{"compound": "Sb2RuCoO6", "space_group": "P4mm, tetragonal", "method": "r2SCAN+rVV10", "remark": "doubtful: it includes the strain energy of another functional's geometry", "energy of formation [eV per atom]": -1.08}
{"compound": "Ti2HfCN2", "space_group": "I4/mmm, tetragonal", "method": "GGA-PBEsol", "remark": "doubtful: it includes the strain energy of another functional's geometry", "energy of formation [eV per atom]": -1.57}
{"compound": "Gd6Rh4Te15", "space_group": "C2/m, monoclinic", "method": "PBE+U", "energy of formation [eV per atom]": -1.10}
{"compound": "MnFePd3Ni3", "space_group": "Amm2, orthorhombic", "method": "GGA-PBE", "energy of formation [eV per atom]": -0.11}
{"compound": "Mg2Cd3S4Se", "space_group": "R3m", "method": "GGA-PBE", "energy of formation [eV per atom]": -0.93}
{"compound": "KSnSb", "space_group": "P6_3mc, hexagonal", "method": "GGA-PBEsol", "energy of formation [eV per atom]": -0.33}
{"compound": "Mg3Sb2", "space_group": "P-3m1", "method": "PET-OMAD-S (machine-learned potential)", "energy of formation [eV per atom]": -0.38, "expt.": "formation enthalpy = -68.1 kcal/mol"}
{"compound": "Co2Al", "space_group": "P-3m1, trigonal", "method": "SevenNet-l3i5 (machine-learned potential)", "energy of formation [eV per atom]": -0.36}
{"compound": "CsInSeTe", "space_group": "Fmmm, orthorhombic", "method": "RPBE", "remark": "doubtful: it includes the strain energy of another functional's geometry", "energy of formation [eV per atom]": -0.80}
{"compound": "GaBAsSb", "space_group": "R3m, rhombohedral", "method": "MACE-MPA-0 (machine-learned potential)", "energy of formation [eV per atom]": 0.20}
{"compound": "half-Heusler MnPtSb", "method": "AM05", "energy of formation [eV per atom]": -0.28}
{"compound": "Ti2Mo9Cu", "space_group": "C2/m, monoclinic", "method": "SevenNet-0 (machine-learned potential)", "energy of formation [eV per atom]": -0.10}
{"compound": "WReS3Te", "space_group": "P3m1, trigonal", "method": "PBE+D3(BJ)", "energy of formation [eV per atom]": -0.40}
{"compound": "ordered Ti0.5Zr0.5N", "space_group": "P4/mmm, tetragonal", "method": "vdW-DF-C09", "remark": "doubtful: it includes the strain energy of another functional's geometry", "energy of formation [eV per atom]": -2.17}
{"compound": "Ca2MnB2O6", "space_group": "P2_1/c, monoclinic", "method": "PBE+U", "energy of formation [eV per atom]": -3.00}
{"compound": "TaCuAl10", "space_group": "R-3, rhombohedral", "method": "PET-OMat-S (machine-learned potential)", "energy of formation [eV per atom]": -0.07}